DFT results

Q: What does DFT (r2SCAN) give for 2H delafossite copper indium oxide?
A: The calculated smallest direct gap is 1.317 eV.

Q: What does rVV10 give for AlBN2 in Pmm2 (at 1.5 GPa)?
A: The calculated smallest direct gap is 2.797 eV.

Task: estimate the GW (G0W0@PBE) result for monoclinic In2ScAlN4 in Pm ((100) plane strained biaxially by +3%).
Answer: calculated smallest direct gap 1.631 eV

Q: What does hybrid DFT (HSE06) give for a sheet of InGaNb2S4Se4 (lattice fixed to that of ScInNb2S4Se4)?
A: The calculated smallest direct gap is 0.418 eV.